Calculated properties

We ran r²SCAN+rVV10 on monoclinic La₄NiMn₃O₁₂ (space group C2/m) and found that its total magnetic moment per atom is 0.65 μB/atom.